| crystal | symmetry | case | theory | remark | result |
|---|---|---|---|---|---|
| orthorhombic Ag11CuSn3Sb | Pmm2 | neutral Sb_Sn (next to 11 Ag and 1 Cu), supercell of 32 atoms | DFT-LDA | - | density of states within about 0.4 eV of the Fermi level 0.258 states/eV per atom |
| A15 V3Au | - | - | HSE06 hybrid DFT | - | density of states within about 0.4 eV of the Fermi level 0.807 states/eV per atom |
| monoclinic HfTi2SnS8 | C2/m | Sb_S (next to 1 Hf and 2 Ti), 1 in every 32 substituted | DFT-LDA | - | density of states within about 0.4 eV of the Fermi level 0.305 states/eV per atom |
| Ca3Pd2As4 | C2/m | neutral As vacancy (next to 2 As and 1 Pd), 36-atom cell | rev-vdW-DF2 | - | density of states within about 0.4 eV of the Fermi level 0.344 states/eV per atom |
| Mo2FeB2 | P4/mbm | C substituting for B, 1 in 12 | DFT (PBEsol) | - | density of states within about 0.4 eV of the Fermi level 0.570 states/eV per atom; spin polarisation near the Fermi level -25.14 %; net spin moment of the cell 9.965 μB; largest spin moment on one atom 1.577 μB |
| rhombohedral In3Bi3S8 | R-3m | Cd_In (6-fold site), 1 in every 6 substituted | WC | - | density of states within about 0.4 eV of the Fermi level 0.204 states/eV per atom |
| hexagonal Ru3Pt | P6_3/mmc | Ag_Ru, 1 in every 18 substituted | SCAN+rVV10 | - | density of states within about 0.4 eV of the Fermi level 1.021 states/eV per atom |
| trigonal BaScV2O8 | P-3m1 | - | r2SCAN meta-GGA | doubtful | density of states within about 0.4 eV of the Fermi level 0.529 states/eV per atom |
| cubic Rb2IrF6 | Fm-3m | - | r2SCAN meta-GGA | doubtful: the average over energy may be far from the value at the Fermi level itself, and can even change the other way | density of states within about 0.4 eV of the Fermi level 0.489 states/eV per atom; spin polarisation near the Fermi level -89.11 % |
| tetragonal CaAu2GaGe | P4/nmm | - | HSE06 hybrid DFT | - | density of states within about 0.4 eV of the Fermi level 0.351 states/eV per atom |
| InCoSb | F-43m | - | MS0 | - | density of states within about 0.4 eV of the Fermi level 0.638 states/eV per atom |
| Sr5Ca | P-62m | - | BEEF-vdW | - | density of states within about 0.4 eV of the Fermi level 1.638 states/eV per atom |
| tetragonal TiRu2NiAl2 | P4mm | Mo_Ti, 1 in every 4 substituted | DFT (PBEsol) | - | density of states within about 0.4 eV of the Fermi level 0.589 states/eV per atom |
| hexagonal GaTe | P6_3/mmc | Fe_Ga, 1 in every 16 substituted | rVV10 | - | density of states within about 0.4 eV of the Fermi level 0.180 states/eV per atom; spin polarisation near the Fermi level -30.33 %; net spin moment of the cell 3.395 μB; largest spin moment on one atom 2.866 μB |
| trigonal V6Ge2P | P31m | neutral vanadium-on-germanium antisite, supercell of 27 atoms | HSE06 hybrid DFT | - | density of states within about 0.4 eV of the Fermi level 0.499 states/eV per atom |
| tetragonal ScCu4ZnAl2 | P4/mmm | Cd_Al (8-fold site), 1 in every 8 substituted | HSE06 hybrid DFT | - | density of states within about 0.4 eV of the Fermi level 0.268 states/eV per atom |